## CaCu3Si2Ge2O12 (C2/m)
LDA results
remark: doubtful: it includes the strain energy of another functional's geometry
enthalpy of formation: -2.11 eV per atom

## Ni₉PtCo₂ (No. 164)
PBEsol results
enthalpy of formation: 0.00 eV per atom

## PtPdTa₆ (No. 200)
SCAN results
enthalpy of formation: -0.40 eV per atom

## CdPdY (No. 189)
r2SCAN results
enthalpy of formation: -0.74 eV per atom